Computed values

A neutral lead-site vacancy (VPb) in trigonal Sn2PbSeTe2 (P3m1) (vs. pure elements, 24 atoms/cell) was studied in PET-OMAD-S (machine-learned potential), where its formation energy equals 1.10 eV.
Neutral interstitial oxygen (O(i)) in orthorhombic Hg2GeO4 (Fddd) (vs. pure elements, 28 atoms/cell) was studied in PBE+D3(BJ), where its formation energy equals 1.66 eV.
Within PBEsol+D3(BJ), neutral interstitial hydrogen (H(i)) in rhombohedral InAlO3 (R32) (vs. pure elements, 40 atoms/cell) (remark: doubtful: it includes the strain energy of another functional's geometry) is found to have a formation energy of 1.80 eV.
Neutral interstitial carbon (C(i)) in rhombohedral Li2RhPtGa4 (R-3m) (vs. pure elements, 32 atoms/cell) was studied in LDA (remark: doubtful: it includes the strain energy of another functional's geometry), where its formation energy equals 2.86 eV.
Within optB86b-vdW, a neutral hafnium-site vacancy (VHf) (site 1 of 2) in orthorhombic ordered Hf0.75Zr0.25O2 (Amm2) (vs. pure elements, 24 atoms/cell) (remark: doubtful: it includes the strain energy of another functional's geometry) is found to have a formation energy of 17.45 eV.
Neutral interstitial cadmium (Cd(i)) in hexagonal HCdOCl (P63mc) (vs. pure elements, 32 atoms/cell) was studied in RPBE (remark: doubtful: it includes the strain energy of another functional's geometry), where its formation energy equals 3.08 eV.
Neutral interstitial hydrogen (H(i)) in Z phase (NbCrN) (vs. pure elements, 24 atoms/cell) was studied in r2SCAN (remark: doubtful: it includes the strain energy of another functional's geometry), where its formation energy equals 0.37 eV.
A neutral barium-site vacancy (VBa) in hexagonal BaInBO3F2 (P-62c) (vs. pure elements, 48 atoms/cell) was studied in r2SCAN (remark: doubtful: it includes the strain energy of another functional's geometry), where its formation energy equals 11.84 eV.
Within PET-OMat-S (machine-learned potential), neutral interstitial nickel (Ni(i)) in cubic CoNi3Si8 (Pm-3m) (vs. pure elements, 24 atoms/cell) is found to have a formation energy of 0.43 eV.
Within PBE, a neutral nitrogen-site vacancy (VN) (next to 2 In and 4 Sc) in tetragonal ordered Sc0.5In0.5N (P4/mmm) (vs. pure elements, 32 atoms/cell) is found to have a formation energy of 2.16 eV.
Neutral silicon on the cobalt site (SiCo) in cubic Co3NiSi8 (Pm-3m) (vs. pure elements, 24 atoms/cell) was studied in PBE (remark: doubtful: it includes the strain energy of another functional's geometry), where its formation energy equals 3.46 eV.
A neutral O interstitial in Au4Al5Zn3 (P-42m) (24-atom cell, from the pure elements) was studied in r2SCAN (remark: doubtful: it includes the strain energy of another functional's geometry), where its formation energy equals -2.32 eV.